DFT results

With transition-state theory on r2SCAN+rVV10, we obtain for the reaction Si-CH3 + CH3OH → Si-OCH3 + CH4 of one molecule with one Si-CH3 bond in organosilicate glass (SiCOH) with CH3/Si = 1/3 (Si$_{30}$C$_{10}$O$_{55}$H$_{30}$ model) (one site picked for a low-lying product, d(Si–C) = 1.83 Å, attacked Si bound to 3 O + 1 C, leaving C to 3 H + 1 Si, ∠Si–C–X = 110°, 111°, 112°) (remark: not checked against measurements; the glass is a bond-switching model; no tunnelling or back reaction) a log10 of the pre-exponential factor in s⁻¹ at 900 °C, including the zero-point contribution of 11.2.
With transition-state theory on r2SCAN+rVV10, we obtain for the reaction Si-CH3 + H2S → Si-SH + CH4 of one molecule with one Si-CH3 bond in organosilica glass (SiCOH) with equimolar CH3 and Si (model composition Si$_{22}$C$_{22}$O$_{33}$H$_{66}$) (one site picked for a low-lying product, d(Si–C) = 1.85 Å, attacked Si bound to 2 O + 2 C, leaving C to 3 H + 1 Si, ∠Si–C–X = 111°, 111°, 112°) (remark: not checked against measurements; the glass is a bond-switching model; no tunnelling or back reaction) a log10 of the pre-exponential factor in s⁻¹ at 25 °C, including the zero-point contribution of 13.8, a log10 rate coefficient (s⁻¹, molecule already at the bond, 400 °C) of -3.5, a log₁₀ k$_{eff}$ (effective rate per bond in s⁻¹, equilibrium with 1 bar gas, 400 °C) of -9.7, a log10 of the pre-exponential factor in s⁻¹ at 400 °C, including the zero-point contribution of 13.2, a log10 rate coefficient (s⁻¹, molecule already at the bond, 900 °C) of 3.4 and a log₁₀ k$_{eff}$ (effective rate per bond in s⁻¹, equilibrium with 1 bar gas, 900 °C) of -3.1.
Calculations on the reaction Si-O + H2 → Si-H + H-O of one molecule with one Si-O bond in a-SiOₓ (x = 1.75, Si$_{40}$O$_{70}$ model) (one site chosen for a low TS energy: bond length 1.65 Å, Si under attack bound to 2 O and 2 Si, departing O bound to 2 Si, ∠Si–O–Si = 146°) with transition-state theory on r2SCAN+rVV10 (remark: not checked against measurements; the glass is a bond-switching model; no tunnelling or back reaction) yield a log10 of the pre-exponential factor in s⁻¹ at 900 °C, including the zero-point contribution of 9.6.
With transition-state theory on r2SCAN+rVV10, we obtain for the reaction Si-O + HBr → Si-Br + H-O of one molecule with one Si-O bond in Si$_4$O$_5$N$_2$ in non-crystalline form (attack on Si bonded to 3 O and 1 N, cleaving one typical 1.61 Å bond to O that bridges 2 Si at 149°) (remark: not checked against measurements; a learned potential made the glass; the attacked bond doesn't fully break; no tunnelling or back reaction) a log10 of the pre-exponential factor in s⁻¹ at 900 °C, including the zero-point contribution of 12.5.
Calculations on the reaction Si-C + CH3OH → Si-OCH3 + H-C of one molecule with one Si-C bond in OSG network (SiCOH) of composition Si$_{32}$C$_{16}$O$_{48}$H$_{32}$ whose bridging units are 25% CH$_2$ (single site chosen for a low-energy transition state: bond length 1.86 Å, Si under attack with 3 O and 1 C neighbors, departing C with 2 H and 2 Si neighbors and angles to the bond of 110°, 110° and 112°) with transition-state theory on r2SCAN+rVV10 (remark: not checked against measurements; the glass is a bond-switching model; no tunnelling or back reaction) yield a log10 of the pre-exponential factor in s⁻¹ at 900 °C, including the zero-point contribution of 13.0.
Calculations on the reaction As-As + HF → As-F + H-As of one molecule with one As-As bond in amorphous As2Se3 (at one 2.46 Å bond picked as typical, with the attacked As bonded to 2 Se and 1 As, and the leaving As to 2 Se and 1 As at angles of 88° and 105° to the bond) with transition-state theory on r2SCAN+rVV10 (remark: not checked against measurements; a learned potential made the glass; the highest of 2 saddles; no tunnelling or back reaction) yield a log10 of the pre-exponential factor in s⁻¹ at 900 °C, including the zero-point contribution of 12.6.
With transition-state theory on r2SCAN+rVV10, we obtain for the reaction Ge-S + H2S → Ge-SH + H-S of one molecule with one Ge-S bond in GeS$_2$ in non-crystalline form (for one representative 2.21 Å Ge–S bond, attacked Ge coordinated by 4 S, leaving S by 2 Ge, Ge–S–Ge angle 98°) (remark: not checked against measurements; a learned potential made the glass; no tunnelling or back reaction) a log10 of the pre-exponential factor in s⁻¹ at 25 °C, including the zero-point contribution of 14.1, a log10 rate coefficient (s⁻¹, molecule already at the bond, 400 °C) of 5.4, a log₁₀ k$_{eff}$ (effective rate per bond in s⁻¹, equilibrium with 1 bar gas, 400 °C) of -5.2, a log10 of the pre-exponential factor in s⁻¹ at 400 °C, including the zero-point contribution of 13.2, a log10 rate coefficient (s⁻¹, molecule already at the bond, 900 °C) of 8.5 and a log₁₀ k$_{eff}$ (effective rate per bond in s⁻¹, equilibrium with 1 bar gas, 900 °C) of -0.6.
Calculations on the reaction Ge-Se + HBr → Ge-Br + H-Se of one molecule with one Ge-Se bond in GeSe$_2$ in non-crystalline form (local geometry of one site selected for a low transition state: Ge–Se 2.5 Å, Ge–Se–Ge 93°, 3 Se nearest neighbours at the attacked Ge, 2 Ge at the leaving Se) with transition-state theory on r2SCAN+rVV10 (remark: not checked against measurements; a learned potential made the glass; no tunnelling or back reaction) yield a log10 of the pre-exponential factor in s⁻¹ at 900 °C, including the zero-point contribution of 12.0.
Calculations on the reaction Si-CH3 + CH3OH → Si-OCH3 + CH4 of one molecule with one Si-CH3 bond in porous OSG (SiCOH) network of composition Si$_{27}$C$_{18}$O$_{45}$H$_{54}$ with three Si atoms for every two methyl groups (one site picked for a low-lying product, d(Si–C) = 1.85 Å, attacked Si bound to 3 O + 1 C, leaving C to 3 H + 1 Si, ∠Si–C–X = 111°, 111°, 112°) with transition-state theory on r2SCAN+rVV10 (remark: not checked against measurements; the glass is a bond-switching model; no tunnelling or back reaction) yield a log10 of the pre-exponential factor in s⁻¹ at 900 °C, including the zero-point contribution of 11.5.